Calculated properties

When pyrochlore yttrium dititanate is calculated with DD-r2SCANH with spin-orbit coupling, the calculated E<sub>g</sub> is 4.96 eV.
When Al4Si3O12 in Pnma is calculated with HSE06, the calculated E<sub>g</sub> is 7.09 eV.
We ran HSE06 on Li<sub>2</sub>Zn<sub>4</sub>O<sub>5</sub> in I-4, no. 82 and found that its calculated E<sub>g</sub> is 3.26 eV.
When La<sub>3</sub>CBr<sub>6</sub> in P-1, no. 2 is calculated with HSE06, the calculated E<sub>g</sub> is 1.17 eV.